First-principles data

crystal & case & theory & remark & result \\
\hline
am-SiO$_2$ with 4.1 F per nm² of surface & etch step (*O)2SiF2 + Cl(g) → (*O)SiClF2 + *O• (Cl• breaking the Si-O back bond, from the Si side), Si site, starting bonds (Å): F 1.56, F 1.58, O 1.60, O 1.61, cell 1.45 nm² & HSE06-D3(BJ)//r2SCAN+rVV10 with a CCSD(T) cluster correction & this method missed its lab check on barriers; a lower path may exist; one patch of a glass that a learned potential made; one site of one small amorphous model; semilocal DFT tends to lower or remove radicals' barriers; the surface is metastable, as it has a lower form; without the halogen atom's spin-orbit coupling & E$_{TS}$ − E$_{separated}$ reactants 2.06 eV \\
(110) surface of silicon with one H atop every top-layer Si atom & etch step (*Si)(*SiH)2SiBr + Br(g) → (*SiH)2SiBr2 + *Si• (Br• breaking the Si-Si back bond), cell area 1.25 nm² & HSE06-D3(BJ)//r2SCAN+rVV10 & this method missed its lab check on barriers; a barrierless path may exist; a lower path may exist; semilocal DFT tends to lower or remove radicals' barriers; the etchant has already bound at the start; the saddle may be that of another motion; without the halogen atom's spin-orbit coupling & E$_{TS}$ − E$_{separated}$ reactants -0.28 eV \\
hydroxylated monoclinic ZrO2(-111), with 2.3 terminal OH, 2.3 bridging OH and 2.3 H2O per nm² & reaction O-H* + InMe3 → O-InMe2* + CH4 (first ligand exchange), 1.33 nm² cell & RPBE//r2SCAN+rVV10 & r2SCAN+rVV10 missed its lab check on barriers & E$_{TS}$ − E(separated reactants) 0.82 eV; activation energy of the reverse reaction starting from the adsorbed products 2.05 eV \\
amorphous TiO2 & reaction Ti-O + CH3OH → Ti-OCH3 + H-O of one molecule with one Ti-O bond, at one 1.93 Å bond picked for a low product, with the attacked Ti bonded to 5 O, and the leaving O to 2 Ti at an angle of 155° to the bond & rev-vdW-DF2 on r2SCAN+rVV10 geometries & barely checked against measurements; a learned potential made the glass; other bonds change too; probably about 0.2 eV too low, to judge by coupled cluster on molecules; the search is unsure in glasses with a metal; the attacked bond doesn't fully break; includes a lasting rearrangement of the glass & relative TS energy ΔE$_{TS}$ (w.r.t. the gas-phase reactant and guest-free glass) 1.22 eV \\
silicon-rich amorphous SiN:H network in which H makes up 13% of the atoms (Si$_{52}$N$_{56}$H$_{16}$ cell) & reaction Si-H + H2 → Si-H + H2 of one molecule with one Si-H bond, typical Si–H bond (1.46 Å), Si coordinated by 1 H + 2 N + 1 Si, leaving H bonded to 1 Si & r2SCAN+rVV10 & barely checked against measurements; the glass is a bond-switching model; other bonds change too; probably about 0.2 eV too low, to judge by coupled cluster on molecules & relative TS energy ΔE$_{TS}$ (w.r.t. the gas-phase reactant and guest-free glass) 2.66 eV; E$_a$ (from the molecule's lowest state next to the bond) 2.61 eV \\
a-SiC:H (42 at.% H, Si$_{40}$C$_{44}$H$_{60}$) & reaction Si-Si + CH3OH → Si-OCH3 + H-Si of one molecule with one Si-Si bond, scissile homonuclear Si–Si bond of 2.39 Å, picked for low TS energy, attacked Si bound to 2 C and 2 Si, leaving Si bound to 1 H, 2 C and 1 Si at angles of 98°, 116° and 116° to the bond & r2SCAN+rVV10 & barely checked against measurements; the glass is a bond-switching model; probably about 0.2 eV too low, to judge by coupled cluster on molecules & relative TS energy ΔE$_{TS}$ (w.r.t. the gas-phase reactant and guest-free glass) 1.69 eV; E$_a$ (from the molecule's lowest state next to the bond) 1.53 eV \\
borophosphosilicate glass with a 3:2:14 molar ratio of boron to phosphorus to silicon (model composition Si$_{28}$B$_6$P$_4$O$_{75}$) & reaction B-O + HBr → B-Br + H-O of one molecule with one B-O bond, one representative bond, r = 1.36 Å, attacked atom B (neighbors O ×3), leaving atom O (neighbors B ×1, Si ×1, bond angle 137°) & PBE0-D3(BJ) on r2SCAN+rVV10 geometries & barely checked against measurements; the glass is a bond-switching model; probably about 0.2 eV too low, to judge by coupled cluster on molecules; the attacked bond doesn't fully break & relative TS energy ΔE$_{TS}$ (w.r.t. the gas-phase reactant and guest-free glass) 1.24 eV; E$_a$ (from the molecule's lowest state next to the bond) 1.09 eV \\
(0001) face of beta-Si$_3$N$_4$ carrying 6.0 NH$_2$ and 6.0 NH groups per square nanometer & etch step (*N)2(*NH)SiH + HCl(g) → (*N)2(*NH)SiCl + H2(g) (HCl replacing H), in-plane cell area of 1.50 nm² & r2SCAN+rVV10 & this method missed its lab check on barriers; a higher saddle may lie on the way & energy of the transition state with respect to the infinitely separated reactants 0.80 eV; reverse barrier height measured from the adsorbed product state 1.90 eV \\
a-ZnSnO$_3$ & reaction Sn-O + H2O → Sn-OH + H-O of one molecule with one Sn-O bond, for cleavage of an individual 2.15 Å Sn–O bond chosen for a low-lying transition state, target Sn bearing 6 O, departing O shared by 2 Sn and 1 Zn at 102° and 103° to that bond & rev-vdW-DF2 on r2SCAN+rVV10 geometries & barely checked against measurements; a learned potential made the glass; other bonds change too; probably about 0.2 eV too low, to judge by coupled cluster on molecules; the search is unsure in glasses with a metal; the attacked bond doesn't fully break & relative TS energy ΔE$_{TS}$ (w.r.t. the gas-phase reactant and guest-free glass) 0.54 eV; E$_a$ (from the molecule's lowest state next to the bond) 0.71 eV \\
a-HfSiO$_4$ & reaction Si-O + HBr → Si-Br + H-O of one molecule with one Si-O bond, at a typical Si–O–Si linkage of 138°, breaking bond 1.62 Å, target Si bonded to 4 O, leaving O to 2 Si & rev-vdW-DF2 on r2SCAN+rVV10 geometries & barely checked against measurements; a learned potential made the glass; probably about 0.2 eV too low, to judge by coupled cluster on molecules; the search is unsure in glasses with a metal & relative TS energy ΔE$_{TS}$ (w.r.t. the gas-phase reactant and guest-free glass) 2.06 eV; E$_a$ (from the molecule's lowest state next to the bond) 1.75 eV \\
amorphous GeSe2 & reaction Ge-Se + HBr → Ge-Br + H-Se of one molecule with one Ge-Se bond, lowest found in a search over such bonds & rev-vdW-DF2 on r2SCAN+rVV10 geometries & barely checked against measurements; a learned potential made the glass; probably about 0.2 eV too low, to judge by coupled cluster on molecules & relative TS energy ΔE$_{TS}$ (w.r.t. the gas-phase reactant and guest-free glass) 0.01 eV \\
a-As$_2$Se$_3$ & reaction As-As + HF → As-F + H-As of one molecule with one As-As bond, representative site, As–As bond 2.52 Å, attacked As bound to 2 Se and 1 As, leaving As bound to 2 Se and 1 As at 93° and 106° to the bond & rev-vdW-DF2 on r2SCAN+rVV10 geometries & barely checked against measurements; a learned potential made the glass; probably about 0.2 eV too low, to judge by coupled cluster on molecules; the highest of 3 saddles; a higher saddle may lie on the way & relative TS energy ΔE$_{TS}$ (w.r.t. the gas-phase reactant and guest-free glass) 1.21 eV; E$_a$ (from the molecule's lowest state next to the bond) 1.25 eV \\
amorphous Si$_2$N$_2$O with surface concentrations [NH$_2$] = 1.7 nm⁻², [OH] = 3.4 nm⁻² and [NH] = 3.4 nm⁻² & etch step (*NH)2(*O)Si(OH) + HCl(g) → (*NH)2(*O)SiCl + H2O(g) (HCl replacing OH), central Si with r(Si–O) = 1.62, 1.66 Å and r(Si–N) = 1.70, 1.73 Å before reaction, scissile bond 1.62 Å, A$_{cell}$ = 1.18 nm² & r2SCAN+rVV10 & this method missed its lab check on barriers; its edge-sharing tetrahedra may be unusually reactive; one patch of a glass that a learned potential made; one site of one small amorphous model; the surface is metastable, as it has a lower form & energy of the transition state with respect to the infinitely separated reactants 0.84 eV; reverse barrier height measured from the adsorbed product state 1.05 eV \\
a-GeSe & reaction Ge-Ge + HCl → Ge-Cl + H-Ge of one molecule with one Ge-Ge bond, at one 2.52 Å bond picked as typical, with the attacked Ge bonded to 4 Ge, and the leaving Ge to 2 Se and 2 Ge at angles of 85°, 114° and 120° to the bond & PBE0-D3(BJ) on r2SCAN+rVV10 geometries & barely checked against measurements; a learned potential made the glass; other bonds change too; probably about 0.2 eV too low, to judge by coupled cluster on molecules & relative TS energy ΔE$_{TS}$ (w.r.t. the gas-phase reactant and guest-free glass) 1.95 eV; E$_a$ (from the molecule's lowest state next to the bond) 1.47 eV \\
7 at.% F-doped silica glass (SiOF) modeled as Si$_{36}$F$_8$O$_{68}$ & reaction Si-O + H2S → Si-SH + H-O of one molecule with one Si-O bond, typical-bond average, N = 3 & rev-vdW-DF2 on r2SCAN+rVV10 geometries & barely checked against measurements; the glass is a bond-switching model; probably about 0.2 eV too low, to judge by coupled cluster on molecules; at some sites the attacked bond doesn't fully break & relative TS energy ΔE$_{TS}$ (w.r.t. the gas-phase reactant and guest-free glass) 2.00 eV; E$_a$ (from the molecule's lowest state next to the bond) 2.15 eV \\